CaRhAl5 (P4/mmm)
functional: r²SCAN
average Bader charge of Ca: 1.16 e
average Bader charge of Rh: -4.35 e
average Bader charge of Al: 0.64 e

Li<sub>2</sub>PbBeO<sub>4</sub> (I-4)
functional: r²SCAN
average Bader charge of Li: 0.89 e
average Bader charge of Pb: 1.91 e
average Bader charge of Be: 1.76 e
average Bader charge of O: -1.36 e

Y2ScP3 (P-3m1)
functional: r²SCAN
average Bader charge of Y: 1.84 e
average Bader charge of Sc: 1.74 e
average Bader charge of P: -1.81 e

Ba<sub>8</sub>Au<sub>5</sub>F (I-4)
functional: r²SCAN
average Bader charge of Ba: 1.13 e
average Bader charge of Au: -1.63 e
average Bader charge of F: -0.93 e

HgSbF<sub>6</sub> (P4<sub>2</sub>/mcm)
functional: r²SCAN
average Bader charge of Hg: 0.92 e
average Bader charge of Sb: 3.38 e
average Bader charge of F: -0.72 e

CaScPt<sub>2</sub>Ga (I-4m2)
functional: r²SCAN
average Bader charge of Ca: 1.45 e
average Bader charge of Sc: 1.59 e
average Bader charge of Pt: -1.61 e
average Bader charge of Ga: 0.18 e

YCuTe<sub>2</sub> (P-42<sub>1</sub>m)
functional: r2SCAN+rVV10
average Bader charge of Y: 1.84 e
average Bader charge of Cu: 0.24 e
average Bader charge of Te: -1.04 e

K<sub>3</sub>PaTa<sub>2</sub>O<sub>9</sub> (P-3m1)
functional: r²SCAN
average Bader charge of K: 0.84 e
average Bader charge of Pa: 2.97 e
average Bader charge of Ta: 3.04 e
average Bader charge of O: -1.29 e

C<sub>16</sub>H<sub>16</sub>ClNO<sub>3</sub>S (P2<sub>1</sub>)
functional: r2SCAN+rVV10
average Bader charge of C: 0.24 e
average Bader charge of H: 0.06 e
average Bader charge of O: -1.20 e
average Bader charge of N: -1.03 e
average Bader charge of S: 0.01 e
average Bader charge of Cl: -0.24 e

Pa2Se5 (C2/c)
functional: r2SCAN+rVV10
average Bader charge of Pa: 2.15 e
average Bader charge of Se: -0.86 e

Y<sub>2</sub>MgPd<sub>3</sub> (P-3m1)
functional: r²SCAN
average Bader charge of Y: 1.68 e
average Bader charge of Mg: 1.52 e
average Bader charge of Pd: -1.63 e

YbSbI6 (C2)
functional: r2SCAN+rVV10
average Bader charge of Yb: 1.75 e
average Bader charge of Sb: 1.07 e
average Bader charge of I: -0.47 e

Sr<sub>4</sub>Ag<sub>3</sub>In (Pmm2)
functional: r²SCAN
average Bader charge of Sr: 1.28 e
average Bader charge of Ag: -1.28 e
average Bader charge of In: -1.29 e

NiPt<sub>2</sub>Ag (R-3m)
functional: r²SCAN
average Bader charge of Ni: 0.48 e
average Bader charge of Pt: -0.32 e
average Bader charge of Ag: 0.16 e

NaH<sub>2</sub>As<sub>3</sub>O<sub>9</sub> (P-1)
functional: r²SCAN
average Bader charge of Na: 0.91 e
average Bader charge of H: 0.66 e
average Bader charge of As: 2.87 e
average Bader charge of O: -1.20 e

Sr<sub>4</sub>CaAg (C2/c)
functional: r²SCAN
average Bader charge of Sr: 0.82 e
average Bader charge of Ca: -1.40 e
average Bader charge of Ag: -1.87 e

LiYb(CO<sub>3</sub>)<sub>2</sub> (C2/c)
functional: r²SCAN
average Bader charge of Li: 0.90 e
average Bader charge of Yb: 2.27 e
average Bader charge of C: 2.39 e
average Bader charge of O: -1.33 e

Ba<sub>4</sub>PoSe<sub>3</sub> (Pmmm)
functional: r2SCAN+rVV10
average Bader charge of Ba: 1.42 e
average Bader charge of Po: -1.34 e
average Bader charge of Se: -1.45 e

LaCrAl11 (C2/m)
functional: r²SCAN
average Bader charge of La: 1.29 e
average Bader charge of Cr: -0.61 e
average Bader charge of Al: -0.06 e

C<sub>18</sub>H<sub>10</sub>Cl<sub>8</sub>CuF<sub>4</sub>N<sub>2</sub>S<sub>2</sub> (P-1)
functional: r2SCAN+rVV10
average Bader charge of F: -0.68 e

CaSn4Se5 (Immm)
functional: r2SCAN+rVV10
average Bader charge of Ca: 1.49 e
average Bader charge of Sn: 0.93 e
average Bader charge of Se: -1.04 e

Cs2Cu2AuI6 (C2/m)
functional: r2SCAN+rVV10
average Bader charge of Cs: 0.83 e
average Bader charge of Cu: 0.37 e
average Bader charge of Au: 0.04 e
average Bader charge of I: -0.41 e

NaAgBiCl<sub>5</sub> (C2/c)
functional: r2SCAN+rVV10
average Bader charge of Na: 0.89 e
average Bader charge of Ag: 0.61 e
average Bader charge of Bi: 1.75 e
average Bader charge of Cl: -0.65 e

Hf<sub>2</sub>Pd<sub>2</sub>GaSb (I-42d)
functional: r²SCAN
average Bader charge of Hf: 1.74 e
average Bader charge of Pd: -1.46 e
average Bader charge of Ga: -0.15 e
average Bader charge of Sb: -0.41 e